Formula, Space group, System, Method, Remark, Result
reaction CoH(PF₃)₄* + H* → Co(PF₃)₄* + H₂* on the Co/Si-terminated CoSi(100) surface, -, -, harmonic transition-state theory on optB88-vdW//rev-vdW-DF2, the same calculation in rev-vdW-DF2 missed its lab check on barriers, "common logarithm of the rate constant of the forward reaction in s⁻¹ per site, at 200 °C and unit coverages 10.0; common logarithm of the rate constant of the forward reaction in s⁻¹ per site, at 300 °C and unit coverages 10.6; common logarithm of the rate constant of the forward reaction in s⁻¹ per site, at 400 °C and unit coverages 11.1; log10 of the reverse rate coefficient in s⁻¹ per surface site at 300 °C, for unit coverages of the reacting species 8.5"
"Si₀.₇₅Ge₀.₂₅(001)-(2×1) with H background coverage around the reaction site, fully strained to Si (−1.0%)", -, "reaction SiHCl3(g) → SiHCl2* + Cl* (dissociative adsorption) at the two atoms of one dimer (bare Ge and bare Ge), in-plane supercell area 2.36 nm²", HSE06-D3(BJ)//r2SCAN+rVV10 with a ωB97M-V cluster correction, r2SCAN+rVV10 missed its lab check on barriers; one random arrangement of the alloy, activation barrier relative to the adsorbed state 0.50 eV; relative energy of the transition state (zero = separated reactants) -0.03 eV; reverse barrier 1.79 eV; energetic span of the reaction path (largest rise from any state to a later one) 0.50 eV
amorphous InGaZnO4 of low density (4.75 g/cm³), -, "O atom (bonded to 1 In and 2 Ga; 2.98 Å from the defect) at an O vacancy holding one H (charge +1; as H on metal; the missing O was bonded to 2 In and 1 Ga; nearest metals Ga at 1.9 Å, In at 2.4 Å, In at 2.9 Å, Zn at 3.3 Å and Zn at 4.0 Å)", LAK on r2SCAN geometries, such values missed their lab check; a learned potential made the glass, ¹⁷O quadrupolar coupling constant C_Q 4.51 MHz
Mg3In, R-3m, r2SCAN structure, r2SCAN + spin-orbit coupling, -, "(ρ₀λ)_a, constant mean free path 13.2 ×10⁻¹⁶ Ω m²; ρ₀λ product along c (constant mean free path approximation) 12.9 ×10⁻¹⁶ Ω m²; resistivity times electron mean free path (same λ for all states, from the directional mean of the conductivity) 13.1 ×10⁻¹⁶ Ω m²"
the gas-phase dissociation SnBr3 → SnBr2 + Br, -, -, CCSD(T)//ωB97X-D3(BJ), not checked against measurements, dissociation energy at 0 K 1.36 eV
orthorhombic PtSi, -, -, DFT-HSE06, not checked against measurements; the lattice has imaginary phonons at 295 K in one or more functionals, "spin-summed Fermi surface area 18.1 Å⁻²; average Fermi velocity 9.42 ×10⁵ m/s; g(E_F), electronic density of states per atom at the Fermi level 0.190 states/(eV atom)"
the reaction Ru(tmm)(CO)3* + O* → Ru(tmm)(CO)2* + CO2* on Ru(10-15), -, tmm: trimethylenemethane, RPBE//rev-vdW-DF2, this method puts whole depositions too far uphill, reaction energy at infinite separation of the adsorbed species 0.26 eV
pristine C54-TiSi₂(001), -, "reaction Ru(tmm)(CO)3 → Ru(CO)3* + tmm* (Ru(tmm)(CO)3 = tricarbonyl(trimethylenemethane)ruthenium), in-plane cell area 1.57 nm²", RPBE//r2SCAN+rVV10, "r2SCAN+rVV10 missed its lab check on barriers; from a constrained structure, not a true saddle; the slab has a lower form", activation energy from the adsorbed state 0.24 eV; ΔE_TS (vs. separated reactants) -0.32 eV
Mn at the Σ9 symmetric tilt GB in fcc Ir with boundary plane (221) and tilt axis [1-10], -, "substitutional at Ir site, 2.25 solute atoms/nm²", LDA + Landauer transport, the same calculation in r2SCAN missed its lab check on pure metals' clean boundaries; what a magnetic solute adds depends strongly on the functional; may not be converged, "excess specific resistance relative to the clean boundary 0.073 fΩ m²; AR 0.678 fΩ m²; ⟨R⟩, average electron reflection probability 57.4 %; Landauer conductance divided by cross-sectional area 0.8461 ×10¹⁵ S/m²"
platinum cluster (n = 5) on a bare TiN(111) substrate with an titanium-terminated surface, -, "best structure from the search, no reaction with the substrate", DFT-PBEsol, "the same calculation in r2SCAN+rVV10 missed its lab check; includes a change of the slab's own moment; a larger cell may hold a lower, longer shape; the slab's magnetism may be an artefact", "average adatom–adatom binding energy per atom of the cluster, isolated-adatom reference (positive = attractive) 0.14 eV; detachment energy of one atom to an isolated adatom 0.18 eV; E_f/atom, referenced to the bulk metal -1.12 eV; energy to split into supported clusters of 3 and 2 atoms 0.31 eV"
[Y(C₅H₇O₂)(H₂O)₆]2+ cation in aqueous media, -, "dodecahedral, singlet, ligand bound by 2 carbonyl O; ligand, in any protonation state: acetylacetonate", ωB97M-V/SMD//B3LYP-D4 with 12 explicit outer waters, -, total charge on the outer waters from IAO population analysis 0.43 e
elementary step Mo(PF₂)₂(PF₃)₂* + * → Mo(PF₂)₂(PF₃)* + PF₃* on Mo(110), -, -, harmonic transition-state theory on rev-vdW-DF2, "this method missed its lab check on barriers; a ligand is bound by another atom than usual; only an estimate, as no saddle converged", "log10 of the reverse rate coefficient in s⁻¹ per surface site at 300 °C, for unit coverages of the reacting species 3.7"